At the rVV10 level, hexagonal Cu15Pt [P-6m2, #187] shows a D(E) averaged from about 0.4 eV below to about 0.4 eV above E_F of 0.350 states/eV per atom.